LC-ωPBE-D3(BJ)/SMD//B3LYP-D4 gives the aqueous reaction HF + GeH2F(SiH3) → GeHF2(SiH3) + H2 (undissociated molecules at 1 mol/L in pure water, no explicit solvent) (remark: checked against only a few measurements; the continuum hydrates HF too weakly) a free energy of reaction ΔG_r (T = 25 °C) of -39.1 kJ mol⁻¹.
PBE0-D3(BJ)/SMD//B3LYP-D4 gives the reaction of H2O2 with SiH(SiH3)3 in water to give Si(OOH)(SiH3)3 and H2 (pure water as a continuum only, non-dissociated solutes at 1 mol/L) (remark: checked against only a few measurements) a free energy of reaction ΔG_r (T = 25 °C) of -11.9 kJ mol⁻¹.
ωB97M-V/C-PCM//B3LYP-D4 gives the conversion of [SiH2(OH)(BH3)]⁻ and HF to [BH4]⁻ and SiH2F(OH) in water (pure water as a continuum only, non-dissociated solutes at 1 mol/L) (remark: ωB97M-V favors borates' fluorination far too much, to judge by measurements; continuum solvation is poor at so high a charge) a free energy of reaction ΔG_r (T = 25 °C) of -132.2 kJ mol⁻¹.
ωB97M-V/SMD//B3LYP-D4 predicts that HF + Zn(OH)(OSn(OH)3)(H2O)2 → SnF(OH)3 + Zn(OH)2(H2O)2 in aqueous solution (pure water as a continuum only, non-dissociated solutes at 1 mol/L) (remark: checked against only a few measurements; the continuum hydrates HF too weakly) has a free energy of reaction ΔG_r (T = 25 °C) of -26.1 kJ mol⁻¹ and a ΔE_elec of reaction of 7.5 kJ mol⁻¹.
DLPNO-CCSD(T)/CBS//B3LYP-D4 plus ωB97M-V/SMD solvation predicts that the reaction of HF with In(OH)2(NH2)(H2O) in water to give NH3 and InF(OH)2(H2O) (pure water as a continuum only, non-dissociated solutes at 1 mol/L) (remark: checked against only a few measurements; the continuum hydrates HF too weakly) has a free energy of reaction ΔG_r (T = 25 °C) of -4.7 kJ mol⁻¹.
DLPNO-CCSD(T)/CBS//B3LYP-D4 plus ωB97M-V/SMD solvation predicts that the reaction of H2O with GeF(OH)2(OSiH3) in water to give SiH3(OH) and GeF(OH)3 (pure water as a continuum only, non-dissociated solutes at 1 mol/L) (remark: checked against only a few measurements) has a free energy of reaction ΔG_r (T = 25 °C) of -2.1 kJ mol⁻¹.
LC-ωPBE-D3(BJ)/SMD//B3LYP-D4 gives the aqueous reaction H2O + SiH2(OH)(SnH3) → SiH2(OH)2 + SnH4 (undissociated molecules at 1 mol/L in pure water, no explicit solvent) (remark: checked against only a few measurements) a free energy of reaction ΔG_r (T = 25 °C) of -88.8 kJ mol⁻¹.
LC-ωPBE-D3(BJ)/SMD//B3LYP-D4 gives the aqueous reaction Si(OH)(CH3)3 + HF → SiF(CH3)3 + H2O (undissociated molecules at 1 mol/L in pure water, no explicit solvent) (remark: checked against only a few measurements; the continuum hydrates HF too weakly) a free energy of reaction ΔG_r (T = 25 °C) of -43.6 kJ mol⁻¹.